Simulation summary

- AlH₃Cl adsorbate on Cu(111): rev-vdW-DF2 (remark: some starts fell apart, so it may be short-lived) net atoms-in-molecules (AIM) charge of the adsorbate -0.18 e, adsorption-induced work function shift Δφ for a surface area of 0.9 nm² per adsorbate 0.51 eV, highest unscaled harmonic adsorbate frequency ω_max 1427 1/cm
- (3-aminopropyl)triethoxysilane adsorbed on amorphous SiO2 with 4.1 Si-CH3 per nm², coverage 0.69 per nm², intact: r2SCAN+rVV10 (remark: one small patch, and a learned potential made the glass) net QTAIM charge of the adsorbate 0.02 e, vacuum level shift upon adsorption -0.23 eV